DFT results

Calculations on Fm-3m MgSe(100) on C2/m Gd3BiO3(100) with r²SCAN+rVV10 yield a separation work of 0.975 J/m2, a minimum distance across the interface d_min of 2.01 Å and an interfacial dipole shift of 0.0852 eV.
With r²SCAN+rVV10, we obtain for P212121 BaGeO3(001) on P63/mmc WSe2(0001) a separation work of 0.332 J/m2, a minimum distance across the interface d_min of 3.05 Å and an interfacial dipole shift of -0.301 eV.